At the DD-r2SCAN level, Zn_Sn in cassiterite (SnO2) (spin-polarized, total moment 1 μB at charge state -1 and 0 μB at charge state -2) (remark: the carrier changes its orbital on the way; such barriers missed their lab check, and real ones can be far lower) shows a classical electron capture barrier at charge -1 from the configuration coordinate diagram of 0.09 eV, a Marcus-theory energy barrier to electron capture, initial charge -1 of 0.15 eV and a Marcus barrier height for hole trapping at the defect with charge -2 of 0.10 eV.